The (010) surface of TiIrSi2 (Pmc21) (4.6 Å film) was studied in r2SCAN, where its surface energy γ equals 1.51 J m-2. An In-for-Pt substitution in cubic Laves phase CaPt2 (1 in 16) was studied in revPBE, where its mean density of states in a window of roughly ±0.4 eV centred on EF equals 0.542 states/eV per atom. Within revPBE, a Cu-for-Zn substitution in ordered Mg0.5Zn0.5O (P4/mmm, no. 123) (under -1.5% of biaxial strain in the (001) plane, 1 in 8) is found to have a net μ_spin per cell of 1 μ_B and a maximum local spin moment of 0.546 μ_B. Within PBE, a neutral Zr monovacancy in MgCu2-type ZrZn2 (24-atom cell) is found to have a mean outward NN displacement Δr around the defect of -0.023 angstrom and a greatest distance moved by any host atom of 0.207 angstrom. Within LDA, cesium potassium palladium fluoride (CsKPdF6) (F-43m, no. 216) is found to have a mean electronic dielectric constant ε∞ of 2.361, an isotropically averaged refractive index n(λ → ∞) of 1.536 and a ne − no of 0.000. Within PBEsol, the (010) surface of HfTiN (Cmmm) (11.2 Å film) is found to have a surface energy γ of 2.85 J m-2. Within r2SCAN, B3P2As (I-4m2) is found to have a calculated widest band gap in the vicinity of the Fermi level of 1.262 eV and a calculated ε(lowest unoccupied) − ε(highest occupied) of 1.262 eV. Within PBEsol, the (001) surface of EuTe (Fm-3m) (12.7 Å film) is found to have a maximum local spin moment of 6.631 μ_B.